First-principles data

Formula & Space group & Case & Theory & Remark & Result \\
\hline
CsMgP & P4/nmm & - & DFT-PBEsol & - & computed E$_{g}$ (direct) 1.306 eV \\
Cs$_{2}$GeF$_{2}$Cl$_{4}$ & I4/mmm & - & optB88-vdW & - & computed E$_{g}$ (direct) 2.126 eV \\
Pb4S2SeTe & Cm & - & optB88-vdW & doubtful: it relaxed to a cell whose proportions differ from the given one's by over 8% & computed E$_{g}$ (direct) 1.197 eV \\
Rb$_{2}$AgRhF$_{6}$ & Fm$\bar{3}$m & on the lattice of Cs2AgRhF6 & hybrid DFT (HSE06) & - & computed E$_{g}$ (direct) 3.796 eV \\
CdSbP & C2 & +1.5% uniaxial strain along [100] & hybrid DFT (HSE06) & - & computed E$_{g}$ (direct) 1.374 eV; elastic strain energy 1.100 meV atom⁻¹; uniaxial normal stress (compression negative) 0.871 GPa \\
KB2NbO6 & R-3 & - & DFT-PBEsol & - & computed E$_{g}$ (direct) 2.797 eV \\
Al$_{2}$ZrO$_{5}$ & Cmcm & +1% biaxial strain in the (001) plane & sX-LDA & - & computed E$_{g}$ (direct) 6.441 eV \\
BaCa2Sb2 & P-3m1 & - & DFT (r2SCAN) & - & computed E$_{g}$ (direct) 1.830 eV \\
ordered Cd$_{0.4}$Zn$_{0.6}$Se$_{0.8}$Te$_{0.2}$ & R3m & - & r²SCANh & - & computed E$_{g}$ (direct) 0.843 eV \\
Cs$_{3}$AgBr$_{2}$ & I4/mmm & - & rSCAN & - & computed E$_{g}$ (direct) 1.879 eV \\
ordered Ta$_{0.5}$Nb$_{0.5}$OBr$_{2}$I & Cm & - & HSE06+D3(BJ) & - & computed E$_{g}$ (direct) 1.829 eV \\
LiC$_{2}$S$_{2}$ & C2/m & - & DFT (LDA) & - & computed E$_{g}$ (direct) 0.976 eV \\